{"compound": "Ca₃Ga₂P₄", "space_group": "C2/c", "system": "electron transport", "method": "HSE06 with spin–orbit coupling", "Seebeck coefficient at 600 K (doping 1e+18 per cm³) [μV/K]": -678, "Seebeck coefficient at 600 K (doping 1e+19 per cm³) [μV/K]": -481, "Seebeck coefficient at 600 K (doping 1e+20 per cm³) [μV/K]": -296, "Seebeck coefficient at 600 K (doping 1e+21 per cm³) [μV/K]": -140}
{"compound": "anatase HfO2", "space_group": "I41/amd", "system": "holes", "method": "r2SCAN with spin–orbit coupling", "Seebeck coefficient at 600 K (doping 1e+18 per cm³) [μV/K]": 832, "Seebeck coefficient at 600 K (doping 1e+19 per cm³) [μV/K]": 633, "Seebeck coefficient at 600 K (doping 1e+20 per cm³) [μV/K]": 436, "Seebeck coefficient at 600 K (doping 1e+21 per cm³) [μV/K]": 247}
{"compound": "MgSc₂HfO₆", "space_group": "R3", "system": "electron transport", "method": "r2SCAN with spin–orbit coupling", "Seebeck coefficient at 600 K (doping 1e+18 per cm³) [μV/K]": -869, "Seebeck coefficient at 600 K (doping 1e+19 per cm³) [μV/K]": -671, "Seebeck coefficient at 600 K (doping 1e+20 per cm³) [μV/K]": -473, "Seebeck coefficient at 600 K (doping 1e+21 per cm³) [μV/K]": -275}
{"compound": "Be2Sn2As3P", "space_group": "C2", "system": "holes", "method": "HSE06 with spin–orbit coupling", "Seebeck coefficient at 600 K (doping 1e+18 per cm³) [μV/K]": 516, "Seebeck coefficient at 600 K (doping 1e+19 per cm³) [μV/K]": 326, "Seebeck coefficient at 600 K (doping 1e+20 per cm³) [μV/K]": 168, "Seebeck coefficient at 600 K (doping 1e+21 per cm³) [μV/K]": 65}
{"compound": "NH₄LiBeF₄", "space_group": "Pna2₁", "system": "electron transport", "method": "HSE06 with spin–orbit coupling", "Seebeck coefficient at 600 K (doping 1e+18 per cm³) [μV/K]": -527, "Seebeck coefficient at 600 K (doping 1e+19 per cm³) [μV/K]": -331, "Seebeck coefficient at 600 K (doping 1e+20 per cm³) [μV/K]": -150}
{"compound": "C₁₂H₁₆Br₂N₂Na₂O₇S₂", "space_group": "C2", "system": "electron transport", "method": "r2SCAN with spin–orbit coupling", "remark": "The electrons are so heavy that they may hop rather than move in bands, which the calculation assumes", "Seebeck coefficient at 600 K (doping 1e+18 per cm³) [μV/K]": -776, "Seebeck coefficient at 600 K (doping 1e+19 per cm³) [μV/K]": -577, "Seebeck coefficient at 600 K (doping 1e+20 per cm³) [μV/K]": -378, "Seebeck coefficient at 600 K (doping 1e+21 per cm³) [μV/K]": -174}
{"compound": "RbErS2", "space_group": "R-3m", "system": "holes", "method": "HSE06 hybrid DFT", "Seebeck coefficient at 600 K (doping 1e+18 per cm³) [μV/K]": 652, "Seebeck coefficient at 600 K (doping 1e+19 per cm³) [μV/K]": 454, "Seebeck coefficient at 600 K (doping 1e+20 per cm³) [μV/K]": 260, "Seebeck coefficient at 600 K (doping 1e+21 per cm³) [μV/K]": 93}
{"compound": "K₂AlF₅", "space_group": "P4/mmm", "system": "valence-band holes", "method": "r2SCAN with spin–orbit coupling", "remark": "The holes are so heavy that they may hop rather than move in bands, which the calculation assumes", "Seebeck coefficient at 600 K (doping 1e+18 per cm³) [μV/K]": 817, "Seebeck coefficient at 600 K (doping 1e+19 per cm³) [μV/K]": 618, "Seebeck coefficient at 600 K (doping 1e+20 per cm³) [μV/K]": 420, "Seebeck coefficient at 600 K (doping 1e+21 per cm³) [μV/K]": 220}
{"compound": "CdSiAsP", "space_group": "I212121", "system": "holes", "method": "r2SCAN with spin–orbit coupling", "Seebeck coefficient at 600 K (doping 1e+18 per cm³) [μV/K]": 603, "Seebeck coefficient at 600 K (doping 1e+19 per cm³) [μV/K]": 411, "Seebeck coefficient at 600 K (doping 1e+20 per cm³) [μV/K]": 248, "Seebeck coefficient at 600 K (doping 1e+21 per cm³) [μV/K]": 121}
{"compound": "CaY₂F₈", "space_group": "Fmm2", "system": "valence-band holes", "method": "r2SCAN with spin–orbit coupling", "remark": "The holes are so heavy that they may hop rather than move in bands, which the calculation assumes", "Seebeck coefficient at 600 K (doping 1e+18 per cm³) [μV/K]": 856, "Seebeck coefficient at 600 K (doping 1e+19 per cm³) [μV/K]": 658, "Seebeck coefficient at 600 K (doping 1e+20 per cm³) [μV/K]": 459, "Seebeck coefficient at 600 K (doping 1e+21 per cm³) [μV/K]": 261}
{"compound": "double perovskite LiLa₂TaO₆", "system": "valence-band holes", "method": "HSE06 with spin–orbit coupling", "Seebeck coefficient at 600 K (doping 1e+18 per cm³) [μV/K]": 833, "Seebeck coefficient at 600 K (doping 1e+19 per cm³) [μV/K]": 635, "Seebeck coefficient at 600 K (doping 1e+20 per cm³) [μV/K]": 436, "Seebeck coefficient at 600 K (doping 1e+21 per cm³) [μV/K]": 238}
{"compound": "PbSb2O6", "space_group": "P-31m", "system": "electrons", "method": "r2SCAN with spin–orbit coupling", "Seebeck coefficient at 600 K (doping 1e+18 per cm³) [μV/K]": -473, "Seebeck coefficient at 600 K (doping 1e+19 per cm³) [μV/K]": -279, "Seebeck coefficient at 600 K (doping 1e+20 per cm³) [μV/K]": -112}
{"compound": "AlPS₄", "space_group": "P4̄2c", "system": "valence-band holes", "method": "r2SCAN with spin–orbit coupling", "Seebeck coefficient at 600 K (doping 1e+18 per cm³) [μV/K]": 690, "Seebeck coefficient at 600 K (doping 1e+19 per cm³) [μV/K]": 492, "Seebeck coefficient at 600 K (doping 1e+20 per cm³) [μV/K]": 300, "Seebeck coefficient at 600 K (doping 1e+21 per cm³) [μV/K]": 132}
{"compound": "perovskite YGaO₃", "space_group": "Pnma", "system": "valence-band holes", "method": "r2SCAN with spin–orbit coupling", "Seebeck coefficient at 600 K (doping 1e+18 per cm³) [μV/K]": 854, "Seebeck coefficient at 600 K (doping 1e+19 per cm³) [μV/K]": 655, "Seebeck coefficient at 600 K (doping 1e+20 per cm³) [μV/K]": 458, "Seebeck coefficient at 600 K (doping 1e+21 per cm³) [μV/K]": 266}
{"compound": "Sb₃AsS₆", "space_group": "Pmc2₁", "system": "valence-band holes", "method": "r2SCAN with spin–orbit coupling", "remark": "The undoped crystal's own electrons and holes change the coefficient by 10 μV/K or more up to 10¹⁸ per cm³ at 900 K, and the second set's often at heavier doping and lower temperature too. Those values hang on the gap, and on giving electrons and holes the same relaxation time. r2SCAN usually makes a gap too narrow. HSE06 gives these bands a gap of 1.42 eV", "Seebeck coefficient at 600 K (doping 1e+18 per cm³) [μV/K]": 698, "Seebeck coefficient at 600 K (doping 1e+19 per cm³) [μV/K]": 500, "Seebeck coefficient at 600 K (doping 1e+20 per cm³) [μV/K]": 303, "Seebeck coefficient at 600 K (doping 1e+21 per cm³) [μV/K]": 118}
{"compound": "C₁₄H₁₈CdO₁₂S₂", "space_group": "P1̄", "system": "electron transport", "method": "HSE06 with spin–orbit coupling", "Seebeck coefficient at 600 K (doping 1e+18 per cm³) [μV/K]": -694, "Seebeck coefficient at 600 K (doping 1e+19 per cm³) [μV/K]": -496, "Seebeck coefficient at 600 K (doping 1e+20 per cm³) [μV/K]": -297, "Seebeck coefficient at 600 K (doping 1e+21 per cm³) [μV/K]": -99}
{"compound": "AgMg₂InS₄", "space_group": "I4̄2m", "system": "valence-band holes", "method": "HSE06 with spin–orbit coupling", "Seebeck coefficient at 600 K (doping 1e+18 per cm³) [μV/K]": 765, "Seebeck coefficient at 600 K (doping 1e+19 per cm³) [μV/K]": 566, "Seebeck coefficient at 600 K (doping 1e+20 per cm³) [μV/K]": 370, "Seebeck coefficient at 600 K (doping 1e+21 per cm³) [μV/K]": 187}
{"compound": "PbS", "space_group": "Pnma", "system": "valence-band holes", "method": "HSE06 with spin–orbit coupling", "Seebeck coefficient at 600 K (doping 1e+18 per cm³) [μV/K]": 583, "Seebeck coefficient at 600 K (doping 1e+19 per cm³) [μV/K]": 387, "Seebeck coefficient at 600 K (doping 1e+20 per cm³) [μV/K]": 210, "Seebeck coefficient at 600 K (doping 1e+21 per cm³) [μV/K]": 98}
{"compound": "AgZn2InS4", "space_group": "I-42m", "system": "holes", "method": "HSE06 with spin–orbit coupling", "Seebeck coefficient at 600 K (doping 1e+18 per cm³) [μV/K]": 684, "Seebeck coefficient at 600 K (doping 1e+19 per cm³) [μV/K]": 486, "Seebeck coefficient at 600 K (doping 1e+20 per cm³) [μV/K]": 295, "Seebeck coefficient at 600 K (doping 1e+21 per cm³) [μV/K]": 138}
{"compound": "Rb₂UO₂Cl₄·2H₂O", "space_group": "P1̄", "system": "electron transport", "method": "r2SCAN with spin–orbit coupling", "remark": "The electrons are so heavy that they may hop rather than move in bands, which the calculation assumes", "Seebeck coefficient at 600 K (doping 1e+18 per cm³) [μV/K]": -772, "Seebeck coefficient at 600 K (doping 1e+19 per cm³) [μV/K]": -574, "Seebeck coefficient at 600 K (doping 1e+20 per cm³) [μV/K]": -374, "Seebeck coefficient at 600 K (doping 1e+21 per cm³) [μV/K]": -168}
{"compound": "scheelite-type BaMoO₄", "system": "electron transport", "method": "HSE06 with spin–orbit coupling", "Seebeck coefficient at 600 K (doping 1e+18 per cm³) [μV/K]": -793, "Seebeck coefficient at 600 K (doping 1e+19 per cm³) [μV/K]": -595, "Seebeck coefficient at 600 K (doping 1e+20 per cm³) [μV/K]": -398, "Seebeck coefficient at 600 K (doping 1e+21 per cm³) [μV/K]": -207}
{"compound": "12R-Cs₂NaAlF₆", "system": "valence-band holes", "method": "r2SCAN with spin–orbit coupling", "remark": "The holes are so heavy that they may hop rather than move in bands, which the calculation assumes", "Seebeck coefficient at 600 K (doping 1e+18 per cm³) [μV/K]": 897, "Seebeck coefficient at 600 K (doping 1e+19 per cm³) [μV/K]": 699, "Seebeck coefficient at 600 K (doping 1e+20 per cm³) [μV/K]": 501, "Seebeck coefficient at 600 K (doping 1e+21 per cm³) [μV/K]": 307}
{"compound": "Au3GeP7", "space_group": "P21/m", "system": "electrons", "method": "r2SCAN with spin–orbit coupling", "remark": "The undoped crystal's own electrons and holes change the coefficient by 10 μV/K or more up to 10²⁰ per cm³ at 300 K, up to 10²⁰ at 600 K and up to 10²¹ at 900 K, and the second set's often at heavier doping and lower temperature too. Those values, of which some even have their sign reversed, hang on the overlap, and on giving electrons and holes the same relaxation time. r2SCAN can close a real gap. HSE06 gives these bands no gap", "Seebeck coefficient at 600 K (doping 1e+18 per cm³) [μV/K]": 8, "Seebeck coefficient at 600 K (doping 1e+19 per cm³) [μV/K]": 7, "Seebeck coefficient at 600 K (doping 1e+20 per cm³) [μV/K]": -4, "Seebeck coefficient at 600 K (doping 1e+21 per cm³) [μV/K]": -40}
{"compound": "CaB₂O₄", "space_group": "Pbcn", "system": "electron transport", "method": "HSE06 with spin–orbit coupling", "Seebeck coefficient at 600 K (doping 1e+18 per cm³) [μV/K]": -504, "Seebeck coefficient at 600 K (doping 1e+19 per cm³) [μV/K]": -308, "Seebeck coefficient at 600 K (doping 1e+20 per cm³) [μV/K]": -132}